Calculated properties

ReIrB2 (Imm2) | HSE06 | calculated band gap 0.00 eV
PbLa4Ti4O15 (P-3c1) | PBEsol | elastic shear modulus 78 GPa | elastic modulus (E) 204 GPa
copper(II) hexafluorosilicate (P1̄) | r2SCAN+U | compression modulus 43 GPa
johachidolite CaAlB₃O₇ | r2SCAN | lattice contribution to the thermal conductivity at 300 K, maximized over direction (Boltzmann equation, r2SCAN functional) 10.96 W/m-K
trifluorosulfonium tetrafluoroborate (Pnma), element: S, hole: whole | r2SCAN | E(first peak) − E(first inflection) 0.5 eV
HfTi₃OsIr₃Sb₄ (R3m), spin-orbit: if heavy | the Boltzmann equation for a metal (r2SCAN, scaled by Ziman's formula, with PBEsol's spin-orbit correction) | ρph(77 K) from Ziman's formula (r2SCAN, with any SOC correction) 8.44 μΩ-cm
SrB₃C₃ clathrate | r2SCAN | elastic shear modulus 169 GPa | elastic modulus (E) 407 GPa
orthorhombic yttrium orthoaluminate | r2SCAN | κ_lat along the a axis at 300 K from the phonon Boltzmann equation in r2SCAN 9.74 W/m-K | component of the lattice thermal conductivity tensor along b at 300 K (DFT-r2SCAN, BTE) 12.29 W/m-K | κph ∥ c (300 K, BTE, r2SCAN) 11.84 W/m-K | mean free path above which phonons carry half of the heat at 300 K (Boltzmann transport, r²SCAN) 79.8 nm | isotopically pure average lattice thermal conductivity at 300 K (r2SCAN, BTE) 11.32 W/m-K | relative weight of four-phonon processes in the scattering of heat-conducting phonons at 300 K (r2SCAN Boltzmann transport) 3.3 %; vs measured: thermal conductivity = 11 W/(m K) (orthorhombic)
LaTaO4 (Pca21) | r2SCAN | magnetic moment per atom 0.00 μ_B/atom
LuTiTaO6 (Pnc2) | r2SCAN with the gap of HSE06, with independent particles | imaginary part of the film's refractive index at 193 nm 1.01 | Re(ñ) of the film at 193 nm 2.74
HfB12 (Fm-3m) | r2SCAN | elastic shear modulus 215 GPa | elastic modulus (E) 497 GPa
lithium yttrium phosphide (Li₃YP₂) (P3̄m1) | TASK | calculated band gap 1.09 eV
Ag2ZnIn7 (I4/mmm), (101) surface | r2SCAN (remark: perhaps lowered by a distortion) | surface energy γ 0.50 J/m²
AlTaO4 (I41md) | HSE06 | calculated band gap 4.31 eV
LiBaV₂Si₄O₁₂ (P2₁/m) | r2SCAN+U | E_form -2.89 eV atom⁻¹
indium sulfide bromide (Pbca) | HSE06+D3 (remark: relaxed again to a c axis 18% shorter than its try's) | ω_max(Γ) in HSE06 without LO-TO splitting 338 cm⁻¹ | HSE06 intensity of the strongest IR band as a share of the total IR intensity 38 % | IR intensity of the strongest mode (HSE06) 217 km/mol per formula unit | ΣI_IR/V (all modes, HSE06) 6.87 km/mol per Å³ | position of the strongest IR peak (HSE06) 291 cm⁻¹